First-principles data

PBEsol run on LiPbSi (P63/mmc) finished: calculated band gap = 0.00 eV